Computed values

With r2SCAN+rVV10 with HSE06 band edges, we obtain for Li at the Mo position (LiMo) in 2H-MoS2 (with the pure elements as reservoirs) (remark: not checked against measurements) a formation energy with the Fermi level at midgap of 4.13 eV and a q minimizing the formation energy E_f(q) at EF = Eg/2 above the VBM of -1 e.

With r²SCAN, we obtain for an O atom (bonded to 2 In and 2 Zn; 3.32 Å from the defect) at interstitial H (charge +1; as a hydroxyl; nearest metals Zn at 2.5 Å, Zn at 2.5 Å, In at 2.8 Å, In at 2.8 Å and Ga at 2.9 Å) in low-density amorphous structure of InGaZnO4 at 5.24 grams per cubic centimetre (remark: not checked against measurements; a learned potential made the glass; includes a lasting rearrangement of the glass; without the cell's charged background, about 0.2 eV higher per unit of positive charge; with the core hole its sign may differ) an initial-state O 1s core-level binding energy shift relative to the O average in the defect-free film of 0.04 eV and an initial-state ΔBE(O 1s) vs. the same atom without the defect of 0.02 eV.

Calculations on a shorted capacitor of wurtzite AlN (0001) between Ru(0001) electrodes (10 cation planes thick, hcp Ru strained to fit the film, abrupt single-domain model, planes counted from the interface that the polarization points away from) with r2SCAN+rVV10 (remark: not checked against measurements) yield an out-of-plane polar cation–anion displacement in cation layer 1 of 0.57 Å, an out-of-plane polar cation–anion displacement in cation layer 2 of 0.59 Å, an out-of-plane polar cation–anion displacement in cation layer 3 of 0.59 Å, an out-of-plane polar cation–anion displacement in cation layer 4 of 0.59 Å, an out-of-plane polar cation–anion displacement in cation layer 5 of 0.59 Å and an out-of-plane polar cation–anion displacement in cation layer 6 of 0.59 Å.

With ωB97M-V/SMD//B3LYP-D4, we obtain for the aqueous cleavage of the Si-Si bond of Si(OSiH3)2(SiH3)-SiH3 (a cluster model of silicon under its native oxide) by OH⁻ (3 further explicit waters, etchant at 1 mol/L, associative path) (remark: this method missed its lab check) an electronic energy of the reactant complex relative to the isolated reactants of -30.0 kJ mol⁻¹, an electronic energy of the first transition state (Si–O bond formation with hydrogen transfer) with respect to the isolated reactants of -31.2 kJ mol⁻¹, an electronic energy of intermediate 1 (adduct) referenced to the infinitely separated reactants of -86.6 kJ mol⁻¹, an E_elec of the Si–Si cleavage transition state TS2 relative to the sum of the isolated reactant energies of -73.3 kJ mol⁻¹, a ΔE_elec of INT2 (bond broken, new group on the center) vs. separated reactants of -89.0 kJ mol⁻¹ and an electronic energy change from the separated reactants to transition state 3 (hydrogen transfer) of -75.0 kJ mol⁻¹.

With PBEsol on r2SCAN+rVV10 geometries, we obtain for rutile TiO2 with 1 Sr for Ti and 2 interstitial H in 16 formula units (lowest arrangement found, stress-free, space group P1, the ideal rutile cell's axes a ≤ b) (remark: not checked against measurements; the rutile cell can't hold a distortion that may lower it) an average Born effective charge of Ti along the a axis of 5.81 e, a mean Born charge of titanium in the b direction of 5.86 e, a mean Ti Born charge Z* parallel to the c axis of 7.00 e, an average Born effective charge of Sr along the a axis of 2.72 e, a mean Born charge of strontium in the b direction of 2.79 e and a mean Sr Born charge Z* parallel to the c axis of 2.94 e.

With ωB97X-D3(BJ), we obtain for gaseous SiF3(OMe) (name: trifluoro(methoxy)silane) a zero-point energy correction of 1.431 eV.

Calculations on an F atom (bonded to 3 Mo of the surface; one of 2 alike) of reacted F2 (split into 2 × F (on Mo)) on bare Mo(110) (coverage 0.89 per nm²) with PBEsol ΔSCF on r2SCAN+rVV10 geometries (remark: its lab check passed, but had no case like this; other products may be lower) yield a F 1s BE (vs. EF, one-point calibration to experiment) of 684.73 eV.

With ωB97M-V without VV10//ωB97X-D3(BJ), we obtain for gaseous ZnMe(SH) (name: methyl(sulfanyl)zinc) a magnitude of the dipole moment of 1.77 D.

With HSE06//r2SCAN+rVV10, we obtain for bare GaN(10-10) (remark: a thin slab's edges, which may be those of its other face) a valence band maximum relative to vacuum of -6.27 eV and a CBM energy relative to vacuum of -3.45 eV.

With r2SCAN+rVV10, we obtain for a C atom (bonded to 2 O and C) of intact adsorbed acetic acid on (0001) face of ruthenium with 25% of its hcp hollows filled by oxygen in a 2×2 superstructure (coverage 0.99 per nm²) a minimum C–O bond length of 1.24 Å, a maximum bond distance r_max(C–O) of 1.30 Å, a bonded C–C distance of 1.49 Å and a Δz above the uppermost heavy atom of the adsorbate-free surface of 2.0 Å.

Calculations on an isolated pair of neutral S and Re atoms (lowest electronic state found) with scalar-relativistic r2SCAN yield an energy of the highest occupied orbital at an internuclear distance of 2 Å of -4.91 eV.

With r2SCAN+rVV10, we obtain for NMe3 adsorbed on β-Si3N4(0001) with 6.0 NH2 and 6.0 NH per nm² (coverage 0.67 per nm², intact) (remark: not checked against measurements) an adsorption energy, negative when adsorption is favourable of -0.39 eV.

With rev-vdW-DF2, we obtain for CHCHCHCHCH on Cu(111) a sum of net atomic Bader charges over the adsorbate of -0.92 e, an adsorption-induced work function shift Δφ for a surface area of 0.9 nm² per adsorbate of -0.69 eV and a harmonic ν_max of the adsorbate of 2987 1/cm.

With r²SCAN, we obtain for boron-doped wurtzite Al0.67Sc0.33N (4.17% of cation sites) (stress-free, one quasi-random Al30Sc16B2N48 cell, uniform polarization reversal through the layered hexagonal structure) (remark: the same calculation in r2SCAN+rVV10 missed its lab check; real films switch at far lower fields) a theoretical intrinsic coercivity from the steepest slope of the polarization-reversal path, forward of 17.4 MV/cm and an Ec,int from the path's maximum slope, backward direction of 16.6 MV/cm.

Calculations on the gas-phase dissociation IrMe(CO)3⁻ → Ir(CO)3⁻ + CH3 with ωB97M-V//ωB97X-D3(BJ) (remark: not checked against measurements) yield a dissociation energy at 0 K of 1.61 eV.

With harmonic transition-state theory on rev-vdW-DF2, we obtain for the elementary step CH2CHCCH* + O* → CHCHCCH* + OH* on Ir(211) (remark: this method missed its lab check on barriers) a log10 of the forward rate constant in site⁻¹ s⁻¹ at 200 °C and unit coverages of -1.9, a log10 of the forward rate constant in site⁻¹ s⁻¹ at 300 °C and unit coverages of 0.8, a log10 of the forward rate constant in site⁻¹ s⁻¹ at 400 °C and unit coverages of 2.6 and a log10 of the backward rate constant in site⁻¹ s⁻¹ at 300 °C and unit coverages of 1.4.

With r2SCAN+rVV10, we obtain for Nb(NMe2)5 adsorbed on hydroxylated α-Al2O3(0001), with 15.3 bridging OH per nm² (coverage 0.73 per nm², intact) a shortest non-bonded adsorbate C to surface H distance of 2.46 Å.

With LC-ωPBE-D3(BJ)/SMD//B3LYP-D4 with no outer waters, we obtain for the aqueous conversion of [WO2(HPO4)(OH)(H2O)2]⁻ (distorted octahedral, singlet, ligand bound by 1 phosphoryl O, protonated at phosphoryl O) to [WO2(HPO4)(OH)]⁻ (trigonal bipyramidal, singlet, ligand bound by 2 phosphoryl O, protonated at phosphoryl O) (balanced by liquid water; ligand, in any protonation state: phosphate) (remark: not checked against measurements) a standard Gibbs energy change at 25 °C of -10.3 kJ mol⁻¹.

With transition-state theory with Eckart tunneling on r2SCAN-D4//ωB97X-D3(BJ), we obtain for the gas-phase protolysis Rh(acac)3 + HI → Rh(acac)2I + Hacac (Hacac: acetylacetone (enol), acac: acetylacetonate) (remark: the same calculation in ωB97M-V missed its lab check on rates) a log10 k at 100 °C (high-pressure limit, k in cm³ molecule⁻¹ s⁻¹) of -23.8, a log10 k at 200 °C (high-pressure limit, k in cm³ molecule⁻¹ s⁻¹) of -21.6, a log10 k at 300 °C (high-pressure limit, k in cm³ molecule⁻¹ s⁻¹) of -20.1 and a log10 k at 400 °C (high-pressure limit, k in cm³ molecule⁻¹ s⁻¹) of -19.1.

With PBEsol + Landauer transport, we obtain for the bcc Mo(110) / Al-terminated θ-CuAl2(110) junction (listed from the bottom up, matched at 15:5 surface cells, strained by up to 2.8%, each crystal's close-packed rows turned from the last one's by 2°) (remark: the same calculation in r2SCAN missed its lab check on sharp joins of pure metals; an idealized interface) a RA product of 1.18 fΩ m², a mean probability of electron backscattering into the lower Mo for incidence from that side of 61.5 %, a mean reflection probability, electrons incident from upper CuAl2 of 48.4 % and a ballistic Landauer conductance per unit area of 0.4660 ×10¹⁵ S/m².

Calculations on an O vacancy with added N near the interface of amorphous HfO2 on amorphous InGaZn4O7 (1.0 Å into the amorphous HfO2 from interface 1) with HISS (remark: one site in one model; the defect moves or rebonds away from this site; a lower structure may be missing; a nearby site is lower; a lower state of another sort isn't counted; includes a wider rearrangement of the stack; not checked against measurements) yield a defect passivation energy, N2 molecule reference, mid-gap Fermi level of amorphous InGaZn4O7 (negative = energy released) of 3.22 eV and a ΔE of the reaction defect + NH3 → passivated defect + 3/2 H2 at EF = midgap of amorphous InGaZn4O7 (ΔE < 0 exothermic) of 4.44 eV.

Calculations on the band of the Sn-Si stretch of SiH2 bonded to Cl and Sn (one mode per cell) at the reacting site after the step SiH2Cl2(g) → SiH2Cl* + Cl* (at the two atoms of one dimer (bare Si and bare Sn)) on H/Si(001)-(2×1) (fully covered apart from the reacting sites) (2.4 nm² cell) with GGA-PBEsol (remark: the product may have lower forms) yield an average length of the stretching bonds of 2.568 Å.

With r2SCAN with spin–orbit coupling + Boltzmann transport with a constant mean free path, we obtain for In2Li3 [R-3m] (r2SCAN structure) (remark: not checked against measurements) a relative resistivity change in a transverse magnetic field (orbital effect, averaged over three axes, B times mean free path of 100 T nm) of 0.64 %, a relative resistivity change in a transverse magnetic field (orbital effect, averaged over three axes, B times mean free path of 1000 T nm) of 21 %, an orbital Δρ∥/ρ0 averaged over three axes at Bℓ = 100 T·nm of 0.32 % and an orbital Δρ∥/ρ0 averaged over three axes at Bℓ = 1000 T·nm of 16 %.

With r2SCAN+rVV10, we obtain for the reaction Si-N + HF → Si-F + H-N of one molecule with one Si-N bond in silicon-rich a-SiN:H ([H] = 13 at.%, cell composition Si52N56H16) (at one 1.75 Å bond picked as typical, with the attacked Si bonded to 4 N, and the leaving N to 3 Si at angles of 118° and 127° to the bond, with the molecule beside it, before it reacts) (remark: the glass is a bond-switching model) a Bader atomic charge Q of the attacked silicon centre of 3.08 e, a Bader charge of the leaving nitrogen of -2.30 e, a Bader charge of the fluorine from the molecule of -0.82 e and a Bader effective charge of the H atom that undergoes transfer of 0.74 e.

With ωB97M-V/SMD//B3LYP-D4, we obtain for the aqueous Zr(OH)3-OZr(OH)3 + HF2⁻ reaction (Zr–O cleavage, ZrO2 cluster model) (3 further explicit waters, etchant at 1 mol/L, a path on which the metal first binds the new group) (remark: this method missed its lab check; includes the metal's uptake of water; the metal may hold too few waters; forms with a further bridge, which can be much lower, were left out) an electronic energy of the reactant complex relative to the isolated reactants of -124.2 kJ mol⁻¹, a ΔE‡_el (separated reactants → TS1, Zr-F bond formation) of -112.6 kJ mol⁻¹, an electronic energy of the first intermediate (bond intact, new non-water ligand on the metal) relative to the separated reactants of -179.8 kJ mol⁻¹, a second-transition-state electronic energy ΔE measured from the isolated reactants (Zr–F bond making) of -136.9 kJ mol⁻¹, an electronic energy ΔE of intermediate 2 measured from the isolated reactants, with the bond retained and a new non-aqua ligand on the metal of -219.3 kJ mol⁻¹ and a ΔE‡ of TS3 for 2 H transfers, measured from the separated reactants of -159.5 kJ mol⁻¹.

With ωB97M-V/C-PCM//B3LYP-D4, we obtain for the aqueous cleavage of the Si-O bond of Si(OH)F2-OSiH3 (a cluster model of SiO2) by H2PO4⁻ (3 further explicit waters, etchant at 1 mol/L, associative path) (remark: this method missed its lab check) a maximum Gibbs energy rise from the reactants or any minimum to a later transition state at 25 °C of 35.2 kJ mol⁻¹ and a log10 of the pseudo-first-order Eyring rate constant per bond in s⁻¹ at 25 °C and 1 mol/L etchant of 6.6.

With r2SCAN+rVV10, we obtain for the initially bare anatase TiO2(101) surface at an adsorbed HF coverage of 5.2 nm⁻² (1.16 nm² cell) (remark: from a provisional projection) an initial-state average ICOHP of the back bonds to Ti left unbroken, for surface O that gains 1 added H neighbors of -5.92 eV and an avg. ICOHP (O–Ti back bonds, intact), after modification, surface O bound to 1 added H of -3.72 eV.

Calculations on the gas-phase ion-pair process e⁻ + CoO(OH) → CoO⁺ + OH⁻ + e⁻ with CCSD(T)//ωB97X-D3(BJ) (remark: not checked against measurements; some of this molecule's thresholds have a large triples correction) yield a thermochemical threshold Eth(0 K) of 10.88 eV.

With LDA on r2SCAN+rVV10 geometries, we obtain for the TiN/Al0.67Sc0.33N/TiN stack in short circuit ((0001)-oriented wurtzite film, Ti-terminated (111) electrodes) (10 cation planes thick, ordered alloy with zigzag chains of the rarer cation, rock-salt TiN strained to fit the film, abrupt single-domain model) (remark: the same calculation in HSE06 missed its lab check; the electrode is strained by up to 5.6%) an electron Schottky barrier height with polarization pointing away from the interface of 0.50 eV, an n-type Schottky barrier with polarisation pointing towards the interface of 1.45 eV, a hole SBH at the interface on the tail side of the polarization vector of 2.34 eV and a p-type SBH (polarization into the interface) of 1.39 eV.

Calculations on an O atom (bonded to 2 Ga and 1 Zn; to 1 In, 2 Ga and 1 Zn without the defect; 3.04 Å from the defect) at interstitial H (charge -1; as H on metal; nearest metals Zn at 1.6 Å, In at 1.9 Å, Ga at 2.8 Å, In at 2.9 Å and In at 2.9 Å) in amorphous phase of In-Ga-Zn-O with 1:2:1 cation stoichiometry with LAK on r2SCAN geometries (remark: such values missed their lab check; a learned potential made the glass; usually not the lowest form at this charge) yield a ¹⁷O quadrupole coupling C_Q (eQV_zz/h) of 4.15 MHz.

Calculations on a top Si atom (originally bonded to 3 O and 1 F) carrying 1 Cl (the surface has 1 F fewer) on amorphous-phase SiO2, θ(F) = 4.1 nm⁻² (1.45 nm² cell) with r2SCAN+rVV10 (remark: one patch of a glass that a learned potential made) yield a Bader net atomic charge (NAC) of Si of 3.30 e, an outward relaxation of the Si atom of 0.01 Å, a length of the shortest bond between Si and a surface atom of 1.61 Å and a number of remaining Si–surface bonds of 3.

With ωB97M-V//ωB97X-D3(BJ), we obtain for the gas-phase dissociation Ta(NtBu)⁻ → Ta + NtBu⁻ (remark: not checked against measurements; unsure, as CCSD(T) disagrees; an atom's spin-orbit lowering may be too small) a dissociation energy at 0 K of 5.64 eV.